We ran r²SCAN+rVV10 on Cs2W3Mo3Te3Se3 (P-6, no. 174) (temperature: 300) and found that its phonon thermal conductivity κph in the direction where it is highest, from the Boltzmann equation with r2SCAN at 300 K is 4.51 W/m-K, its κL (avg., isotopically pure, 300 K, r2SCAN-BTE) is 1.82 W/m-K, its four-phonon contribution to the total scattering rate of heat-carrying phonons at 300 K (BTE, r2SCAN) is 8.9 %, its phonon mean free path at 50% cumulative lattice thermal conductivity at 300 K (BTE, r2SCAN) is 15.6 nm, its κL along a at 300 K (BTE, r2SCAN) is 0.41 W/m-K and its κL along b at 300 K (r2SCAN, phonon BTE) is 0.41 W/m-K.